First-principles data

[r2SCAN meta-GGA] diffusion of the Si self-interstitial along the (114)[1-10] symmetric tilt grain boundary in C11b MoSi2 (remark: not checked against measurements): defect segregation energy, E_seg, from the MoSi₂ bulk to the boundary (negative for attraction) = -3.79 eV
[DFT (PBEsol)] diffusion of the Mo vacancy along the coincidence interface of tetragonal MoSi2(110) with Si-terminated 3C-SiC(111), matched at 4:9 surface cells, rotated by 0.1°, SiC strained by -2% and -2.3% (remark: the same calculation in r2SCAN missed its lab check; an idealized interface; may depend on the cell's width): defect segregation energy, E_seg, from the MoSi₂ bulk to the boundary (negative for attraction) = -1.30 eV
[RPBE] diffusion of the Si self-interstitial along the coincidence interface of tetragonal MoSi2(110) with β-Si3N4(0001), domain-matched at 3:1 surface unit cells, 29.9° twist, Si₃N₄ carrying strains of 3.1% and 2.8% (remark: the same calculation in r2SCAN missed its lab check; an idealized interface): defect segregation energy, E_seg, from the MoSi₂ bulk to the boundary (negative for attraction) = -5.70 eV
[RPBE] diffusion of the Mo self-interstitial along the coincidence interface of tetragonal MoSi2(110) with N-terminated WC-type TaN(0001), domain-matched at 4:9 surface unit cells, 0.1° twist, TaN carrying strains of 2.8% and 2.5% (remark: the same calculation in r2SCAN missed its lab check; an idealized interface; not relaxed in its magnetic state): defect segregation energy, E_seg, from the MoSi₂ bulk to the boundary (negative for attraction) = -7.88 eV